Q: What does B2GP-PLYP-D3(BJ)//ωB97X-D3(BJ) give for the gas-phase dissociative ionization e⁻ + GeF4(SMe2) → GeF3(SMe2)⁺ + F + 2 e⁻ (remark: not checked against measurements)?
A: The thermochemical threshold energy at 0 K is 11.76 eV.

Q: What does DFT (LDA) give for Y-doped wurtzite Al₀.₇₅Sc₀.₂₅N with Y on 16.7% of cation sites (film orientation (0001), +1% biaxial strain, Al₂₈Sc₁₂Y₈N₄₈ simulation cell, one quasi-random structure) (remark: not checked against measurements)?
A: The static permittivity perpendicular to c (at fixed strain) is 10.82 and the static permittivity along c (at fixed strain) is 16.20.

Q: What does r²SCAN+rVV10 give for a surface O atom (bonded to 3 In; 0.6 Å below the surface's top heavy atom; one of 9 alike) of bixbyite-phase In₂O₃ (111) surface after fluorination (3.4 × 10¹⁴ bridging F atoms/cm²)?
A: The shortest bond length O-In is 2.11 Å and the longest bond length O-In is 2.15 Å.

Task: estimate the DD-PBE0 result for F_O in a-Ga₂O₃ (O site originally coordinated by three Ga at 1.84, 1.84 and 1.91 Å, Fermi level at the CBM, relative to ½F₂ and ½O₂) (remark: a learned potential made the glass; not checked against measurements; one site in one model; may include the glass's own relaxation).
Answer: formation energy (charge +1) 1.81 eV